{"formula": "Ba1 Br4 Hg1 Mn1", "sg": "P21/m", "xc": "r2SCAN+U+rVV10", "formation enthalpy [eV/atom]": -1.51}
{"formula": "Bi2 Cu1 O4", "sg": "I4cm", "lab value": "Bi2 Cu1 O4 (phase not stated): band gap 1.5 eV (photocathode material)", "xc": "DFT-HSE06", "calculated Eg [eV]": 3.27}
{"formula": "Mn5 Nb1 Ti4", "sg": "P4/mmm", "xc": "DFT-r2SCAN", "density [g/cm^3]": 6.66}
{"formula": "BaAu4Sn", "sg": "C2/m", "xc": "DFT-r2SCAN", "Ba 5d PDOS at EF (states/eV/Ba atom)": 0.48, "Au 5d PDOS at EF (states/eV/Au atom)": 0.079, "Sn 5s PDOS at EF (states/eV/Sn atom)": 0.045, "Sn 5p PDOS at EF (states/eV/Sn atom)": 0.72}